Q: What does DFT-r2SCAN give for the (231) surface of Nb5Ni4P4 in I4/m (remark: on (231), next to Nb)?
A: The N2 dissociation barrier relative to the adsorbed molecule at the r2SCAN level is 1.62 eV, the dissociative adsorption barrier of gas-phase N2 (r2SCAN) is 0.33 eV and the TS energy for N2 bond scission calculated with the r2SCAN meta-GGA is 0.332 eV.